{"compound": "TlMnCrSe3", "space_group": "P2_1/m", "method": "DFT (r2SCAN)", "formation energy relative to the convex hull [meV per atom]": 18, "cohesive energy (E_coh) [eV per atom]": 3.51, "mass per unit volume [g/cc]": 6.20, "ΔEf with SOC [eV per atom]": -0.758}